First-principles data

crystal  symmetry  case  functional  remark  result
β-Si3N4(0001) (NH2: 6.0 nm⁻², NH: 6.0 nm⁻²)  -  band of the rock of NH2 bonded to Si (the lower in wavenumber of 2 such; 2 modes per cell) at the reacting site after the step N-H* + SiMe3(NMe2) → N-SiMe2(NMe2)* + CH4, 1.5 nm² surface cell  rev-vdW-DF2  not checked against measurements; the product may have lower forms; less sure, as it couples to atoms that were held  infrared intensity (per cell, field normal to the surface) 1.4 km/mol
Sc(MeCp)3 adsorbed on Al/Sc-terminated Al3Sc(111)  -  -  rev-vdW-DF2  this method missed its lab check on binding energies  harmonic free energy of adsorption at 10 Pa (200 °C) -0.13 eV; harmonic free energy of adsorption at 10 Pa (300 °C) 0.18 eV; harmonic free energy of adsorption at 10 Pa (400 °C) 0.48 eV
pair of neutral B and Ge atoms in vacuum  -  head-on impact, CM-frame energies, lowest electronic state obtained  scalar-relativistic CCSD(T)  not checked against measurements  distance of closest approach (at 1 eV) 1.478 Å; distance of closest approach (at 3 eV) 1.393 Å; distance of closest approach (at 10 eV) 1.223 Å; distance of closest approach (at 30 eV) 0.995 Å; distance of closest approach (at 100 eV) 0.727 Å; distance of closest approach (at 300 eV) 0.527 Å
hydrogen-passivated silicon (001) surface with 2×1 periodicity  -  reaction BCl3(g) + H* → BCl2* + HCl(g) (exchange with a surface group; the two bonds swap partners) at a surface Si atom, 2.36 nm² supercell  transition-state theory on rev-vdW-DF2//r²SCAN+rVV10  not checked against measurements  log10 of the rate of crossing the barrier in s⁻¹ (from the gas at 1 Torr, per free site, 400 °C) -6.4; log10 of the rate of crossing the barrier in s⁻¹ (from the gas at 1 Torr, per free site, 600 °C) -4.3; log10 of the rate of crossing the barrier in s⁻¹ (from the gas at 1 Torr, per free site, 800 °C) -3.0; log10 of the rate of crossing the barrier in s⁻¹ (from the gas at 1 Torr, per free site, 1000 °C) -2.0; log10 of the rate constant of crossing the barrier in s⁻¹ (from the adsorbed state, 400 °C) 2.4; log10 of the rate constant of crossing the barrier in s⁻¹ (from the adsorbed state, 600 °C) 4.7
Si at the Σ7 (321)[-111] symmetric tilt grain boundary in bcc Mo  -  1.08 solute atoms per nm²  PBEsol  the same calculation in r2SCAN missed its lab check  segregation energy from its most stable site in bulk Mo (negative if bound) (most stable site) -0.92 eV
Li-Pt compound LiPt2  Fd-3m  after r2SCAN structural relaxation  LAK  -  mean Fermi velocity 8.57 ×10⁵ m/s
InGaZnO4 (IGZO)  P2/m  Al(Ga)-Si(Ga) associate, Ga/Zn row ordering, q = +1, point group C1, approximately Cs  HSE06 at r²SCAN's lattice  -  mean distance from Si to 4 O neighbours (for the defect's Si) 1.656 Å; mean distance from Al to 4 O neighbours (for the defect's Al) 1.790 Å
AlCl3 adsorbed on bare Ge(111), with adatoms and rest atoms (2×2)  -  coverage 0.60 per nm², intact  HSE06-D3//r²SCAN+rVV10  the same calculation in r2SCAN+rVV10 missed its lab check; counts from the monomer, though the vapour can be largely dimers  adsorption energy (negative if bound) -1.89 eV
initially clean wurtzite ZnO(10-10) surface after adsorption of 6.0 HBr molecules per nm²  -  removal of one surface atom as H2O(g), 1.34 nm² supercell  RPBE//r²SCAN+rVV10  not checked against measurements; a rebuilt layer, which a real surface needn't reach; an upper bound  removal energy (at the easiest site found, with any ligands taken from the surface) 0.67 eV
In/Ta co-doped tetragonal ZrO2 (P42/nmc) with 12.5% In and 12.5% Ta on the cation sites  -  zero stress, one Zr24In4Ta4O64 special quasirandom structure (SQS)  r²SCAN+rVV10  not checked against measurements  shortest edge of the pseudocubic cell 5.078 Å; middle edge of the pseudocubic cell 5.085 Å; longest edge of the pseudocubic cell 5.246 Å
CH2CCCHCHCHCO* → CH2CCCHCHCH* + CO* on Rh(211)  -  -  rev-vdW-DF2  this method missed its lab check  activation barrier from the adsorbed reactant 0.50 eV
gas-phase dissociative electron attachment e⁻ + SbCl2(OMe) → SbCl(OMe) + Cl⁻  -  -  B2GP-PLYP-D3(BJ)//ωB97X-D3(BJ)  not checked against measurements  thermochemical threshold energy at 0 K 0.02 eV